Computed values

| Formula | Symmetry | System | Theory | Remark | Result |
|---|---|---|---|---|---|
| ordered PbS0.25Se0.25Te0.5 | R-3m | - | PBEsol+SOC | doubtful: the gap is so narrow that the bands may be crossed or inverted | calculated smallest direct gap 0.062 eV |
| ordered Cd$_{0.25}$Zn$_{0.75}$O | R-3m | - | DFT (PBEsol) | - | shear modulus (Hill average) 60.22 GPa; Young's modulus (Hill average) 162.0 GPa; elastic constant C11 254.8 GPa; elastic constant C12 138.1 GPa; elastic constant C13 127.0 GPa |
| WPd4 | I4/m | - | MACE-MPA-0 (machine-learned potential) | - | shear modulus (Hill average) 84.99 GPa; Young's modulus (Hill average) 225.0 GPa; elastic constant C11 296.4 GPa; elastic constant C12 148.9 GPa; elastic constant C13 187.2 GPa; elastic constant C33 278.4 GPa |
| elemental tantalum | Im-3m | +2.25% [110]/[001] shear strain | r2SCAN meta-GGA | - | mean distance to the nearest neighbour 2.832 Å; shortest distance from Ta to its first shell of neighbours 2.832 Å; longest distance from Ta to its first shell of neighbours 2.893 Å |